Computed values

[r2SCAN meta-GGA] amorphous In-Ga oxide (In:Ga = 1:2), Ga atom (bonded to 4 O; 3.86 Å from the defect) at an O vacancy (charge +2; the missing O was bonded to 1 In and 2 Ga; nearest metals Ga at 2.1 Å, In at 2.1 Å, Ga at 2.2 Å, Ga at 2.6 Å and Ga at 3.4 Å) (remark: not checked against measurements; a learned potential made the glass; without the cell's charged background, about 0.2 eV higher per unit of positive charge; with the core hole its sign may differ): Ga 1s XPS binding energy shift (initial-state approximation) referenced to the mean of all Ga sites in the defect-free film = 0.04 eV, Ga 1s BE shift (initial state only, same atom, defective minus pristine) = -0.06 eV
[r2SCAN meta-GGA] amorphous Ga-Zn-O with Ga:Zn = 2:1, Ga atom (neighbours O at 1.82, 1.84 and 1.88 Å; H at 1.58 Å; nearest metal Zn at 2.90 Å; 1.58 Å from the defect) at an O vacancy with one H 4.1 Å away (charge -1; as H on metal; the missing O was bonded to 2 Ga and 1 Zn; the metals nearest to the vacant site are Zn at 1.3 Å, Ga at 1.4 Å, Ga at 2.5 Å, Ga at 3.3 Å and Ga at 3.7 Å) (remark: not checked against measurements; a learned potential made the glass; metals trap two of the electrons; includes a lasting rearrangement of the glass; without the cell's charged background, about 0.2 eV higher per unit of positive charge; with the core hole its sign may differ): Ga 1s XPS binding energy shift (initial-state approximation) referenced to the mean of all Ga sites in the defect-free film = 0.08 eV, Ga 1s BE shift (initial state only, same atom, defective minus pristine) = -0.01 eV